1. cobalt disilicide (space group Fm-3m, #225), freestanding 2.97-nm-thick (111)-oriented thin film, 29 atomic planes thick, silicon outermost on each side, initially 1.53 Å from the silicon plane beneath: r²SCAN relaxed interlayer spacing (layers 1 and 2 from the top) 1.421 Å, relaxed interlayer spacing (layers 2 and 3 from the top) 0.863 Å, relaxed interlayer spacing (layers 3 and 4 from the top) 0.827 Å
2. titanium monosilicide (space group Pnma, #62), freestanding 0.33-nm-thick (100)-oriented thin film, slab of 4 atomic layers cleaved to leave Ti 0.86 Å above the underlying Si plane on each face: r²SCAN relaxed interlayer spacing (layers 1 and 2 from the top) 0.365 Å, relaxed interlayer spacing (layers 2 and 3 from the top) 0.975 Å, relaxed interlayer spacing (layers 3 and 4 from the top) 0.365 Å
3. molybdenum (space group Im-3m, #229), freestanding 0.63-nm-thick (100)-oriented thin film, slab of 4 atomic layers, ordered Cl adlayer (10.1 atoms/nm²) on the top surface: r²SCAN relaxed interlayer spacing (layers 1 and 2 from the top) 1.491 Å, relaxed interlayer spacing (layers 2 and 3 from the top) 1.661 Å, relaxed interlayer spacing (layers 3 and 4 from the top) 1.351 Å
4. iridium (space group Fm-3m, #225), freestanding 3.08-nm-thick (100)-oriented thin film, number of atomic layers N = 16: r²SCAN relaxed interlayer spacing (layers 1 and 2 from the top) 1.818 Å, relaxed interlayer spacing (layers 2 and 3 from the top) 1.946 Å, relaxed interlayer spacing (layers 3 and 4 from the top) 1.929 Å
5. NiAl (space group Pm-3m), free-standing 0.72 nm thick (100) film, 5 atomic layers, both faces Al-terminated, with 6.1 O atoms/nm² adsorbed in an ordered layer on the top face: r²SCAN relaxed interlayer spacing (layers 1 and 2 from the top) 1.433 Å, relaxed interlayer spacing (layers 2 and 3 from the top) 1.444 Å, relaxed interlayer spacing (layers 3 and 4 from the top) 1.486 Å
6. Al3Sc (space group Pm-3m), free-standing 1.3 nm thick (110) film, 9 atomic layers, both faces Al-terminated: r²SCAN relaxed interlayer spacing (layers 1 and 2 from the top) 1.294 Å, relaxed interlayer spacing (layers 2 and 3 from the top) 1.518 Å, relaxed interlayer spacing (layers 3 and 4 from the top) 1.461 Å
7. copper dialuminide (space group I4/mcm, #140), freestanding 1.87-nm-thick (101)-oriented thin film, slab of 30 atomic layers cleaved to leave Al 0.34 Å above the underlying Cu plane on each face: r²SCAN relaxed interlayer spacing (layers 1 and 2 from the top) 0.261 Å, relaxed interlayer spacing (layers 2 and 3 from the top) 0.408 Å, relaxed interlayer spacing (layers 3 and 4 from the top) 1.153 Å
8. niobium arsenide (space group I41md, #109), freestanding 0.59-nm-thick (001)-oriented thin film, non-symmetric slab, 4 layers of atoms, niobium-terminated upper face decorated with ordered fluorine adatoms at an areal density of 8.3 nm⁻²: r²SCAN (remark: magnetic here, unlike the bulk, perhaps spuriously) relaxed interlayer spacing (layers 1 and 2 from the top) 1.033 Å, relaxed interlayer spacing (layers 2 and 3 from the top) 1.965 Å, relaxed interlayer spacing (layers 3 and 4 from the top) 1.027 Å